Calculated properties

[DFT-r2SCAN] cubic Cu [Fm-3m, No. 225], interstitial Br, alternative low-energy site, Br replacing and ejecting Cu, 9 Cu neighbours, displaced Cu host atoms, 0.53 Å from the closest ideal Cu position: Bader charge on Br = -0.45 e, QTAIM atomic basin volume of Br = 16.6 Å³
[DFT (LDA)] perovskite-phase SrTiO3 with Ba occupying 6 of the Sr sites and Hf occupying 6 of the Ti sites in 8 formula units, unstressed Cm phase, single quasi-random configuration, pseudocubic frame with a ≤ b ≤ c (remark: the same calculation in r2SCAN+rVV10 missed its lab check; the cell is polar, so this may be a frozen ferroelectric's response; omits the quantum motion that keeps real SrTiO3 non-polar): soft-mode frequency ωs in the a direction = 168 cm^-1, soft-mode frequency ωs in the b direction = 168 cm^-1, c-axis soft-mode frequency = 69 cm^-1, soft-mode fraction of the ionic dielectric constant along a = 0.16, soft-mode fraction of the ionic dielectric tensor component ε_ion,bb = 0.16, relative weight of the soft mode in the phonon part of the permittivity (E ∥ c) = 0.17